DFT results

Ni₈Rh₄WNb₃ in #139 by WC (remark: doubtful: it includes the strain energy of another functional's geometry) -> ΔE_mix vs. P4/mmm WRhNi₂ and P4/mmm NbRhNi₂ 3.623 meV/atom